DFT results

Crystal; Space group; Case; Functional; Result; experiment
LuCuGe; P6_3mc; treated as non-magnetic; r²SCAN; "ρ 9.76 g/cm^3; atomization energy per atom 4.74 eV per atom; N(E_F) 0.116 per eV per atom"; -
B2 RhAl; Pm-3m; -; r²SCAN; "ρ 8.18 g/cm^3; atomization energy per atom 5.68 eV per atom; N(E_F) 0.214 per eV per atom"; density 8.1 g/cm³ (X-ray)
PbNi2F6; R32; -; r²SCAN; "ρ 5.99 g/cm^3; energy relative to the most stable decomposition products 50 meV per atom; atomization energy per atom 4.25 eV per atom"; -
NaCuF3; P-1; -; r²SCAN; "ρ 4.09 g/cm^3; energy relative to the most stable decomposition products -8 meV per atom"; -
Mn9O8Cl2; P1; -; r²SCAN; "ρ 4.31 g/cm^3; energy relative to the most stable decomposition products 70 meV per atom; atomization energy per atom 4.65 eV per atom"; -
Fe2NiPd; P4/mmm; -; PBE; "ρ 9.11 g/cm^3; energy relative to the most stable decomposition products 29 meV per atom; atomization energy per atom 4.61 eV per atom; N(E_F) 0.63 per eV per atom"; -
NaAg2SI; P4/mbm; -; r2SCAN+rVV10; "ρ 5.47 g/cm^3; energy relative to the most stable decomposition products 79 meV per atom; atomization energy per atom 2.97 eV per atom"; -
cinnabar-type HgSe; -; -; r²SCAN; "ρ 8.34 g/cm^3; energy relative to the most stable decomposition products -169 meV per atom; atomization energy per atom 1.76 eV per atom"; "HgSe (F-43m): cohesive energy 1.82 eV per atom (298 K); HgSe (tiemannite, F-43m): density 8.26 g/cm³ (given as specific gravity of mineral)"
Na2CuFe3O8; P1; -; r²SCAN; "ρ 4.19 g/cm^3; atomization energy per atom 4.48 eV per atom"; -
PdSn3; Cmce; -; PBE; "ρ 8.12 g/cm^3; energy relative to the most stable decomposition products 5 meV per atom; atomization energy per atom 3.59 eV per atom; N(E_F) 0.44 per eV per atom"; -
BaGeF6; R-3m; -; r2SCAN+rVV10; "ρ 4.96 g/cm^3; energy relative to the most stable decomposition products -125 meV per atom; atomization energy per atom 4.87 eV per atom"; density 4.56 g/cm³
MgBeSiO4; I-4; -; r²SCAN; ρ 2.92 g/cm^3; -